When AlCl₃ on a clean germanium (100) surface, p(2×2) reconstruction with asymmetric (buckled) dimers (undissociated, 0.78 molecules/nm²) is calculated with r²SCAN+rVV10 (remark: this method missed its lab check), the adsorption energy (against half a free Al2Cl6 molecule) is -1.06 eV. When the first intermediate in the aqueous cleavage of the Si-O bond of Si(OH)3-OGa(OH)2(H2O) (a cluster model of a silicate of Ga) by HF with H3O⁺ (3 further explicit waters, etchant at 1 mol/L, its parts already together, associative path; at this point: adduct) is calculated with B3LYP-D4/C-PCM, the Si-O distance (bond to the leaving group) is 1.647 Å, the Si-F distance (new bond) is 1.784 Å and the angle between the new bond and the bond to the leaving group is 90 degrees. When substitutional N at the O site in a-InGaZnO with In:Ga:Zn = 4:1:1 (O site originally coordinated by Zn (2.02 Å) and three In (2.16, 2.16 and 2.39 Å)) is calculated with HISS (remark: a learned potential made the glass; not checked against measurements, and a related check on crystals missed; one site in one model), the reaction energy of filling the O vacancy (negative if favourable) (from ½N2, charge 0 when empty and -1 when filled, Fermi level at the conduction band minimum) is -0.02 eV and the reaction energy of filling the O vacancy (negative if favourable) (from ½N2, charge +2 when empty and -1 when filled, Fermi level at the conduction band minimum) is -0.05 eV. When the aqueous cleavage of the Hf-O bond of Hf(OH)3-OHf(OH)3 (a cluster model of HfO2) by H2SO4 (3 further explicit waters, etchant at 1 mol/L, its parts already together, a path on which the metal first binds the new group) is calculated with ωB97M-V/SMD//B3LYP-D4 (remark: this method missed its lab check; the change with temperature is unreliable; the metal has fewer neighbors than in many solids, so may react far more easily than its film; the metal may hold too few waters; ωB97M-V's barriers on metals are below measured ones; forms with a further bridge, which can be much lower, were left out), the Gibbs energy barrier at 80 °C (largest rise from the reactants or any minimum reached first) is 58.9 kJ/mol, the log10 of the Eyring rate per bond in s⁻¹ (80 °C, 1 mol/L of preassociated etchant) is 4.2, the Gibbs energy barrier at 160 °C (largest rise from the reactants or any minimum reached first) is 59.4 kJ/mol and the log10 of the Eyring rate per bond in s⁻¹ (160 °C, 1 mol/L of preassociated etchant) is 5.8. We ran RPBE on interstitial Al in Ni5Al3 [Cmmm] (with the a axis shorter than b) (remark: not checked against measurements; its lowest form is Al on Ni's site plus Ni interstitial) and found that its effective formation energy (stoichiometric crystal at 300 °C) is 3.60 eV and its binding energy (positive if they attract) (Al on Ni's site and Ni interstitial) is 0.16 eV. We ran r²SCAN+rVV10 on one H2 molecule in organosilicate glass (SiCOH) with one methyl group to each Si (modelled as Si22C22O33H66) (at one cell's bottleneck, centred 1.32 Å from the nearest atom of the undisturbed glass, closest contact H to H 2.02 Å, at the transition state) (remark: the glass is a bond-switching model) and found that its Bader charge of the molecule is 0.00 e, its bond length in the molecule is 0.742 Å, its largest displacement of an atom of the glass is 1.27 Å and its strain energy of the glass is 0.22 eV. When MoOCl4 adsorbed on a full inhibitor layer of ethanol (bound by EtOH → C2H5O* + ½ H2; 5.9 per nm²), less one molecule per cell, on bare Mo(110) (1.54 nm² cell) is calculated with rev-vdW-DF2//r²SCAN+rVV10 (remark: not checked against measurements; the adsorbed precursor is ionized, so this holds only at about one per cell; the reference layer relaxed to a lower form), the molecular adsorption energy (negative if bound) is -2.43 eV. When Ru [P6₃/mmc] (under (11-22)[11-2-3] shear, all other stress components relaxed) is calculated with r2SCAN, the distance between the Ru-Ru neighbours that the load stretches most (at 17.5% shear strain) is 3.005 Å, the distance between the Ru-Ru neighbours that the load stretches most (at 19.2% shear strain) is 3.044 Å and the distance between the Ru-Ru neighbours that the load stretches most (at 21% shear strain) is 3.087 Å.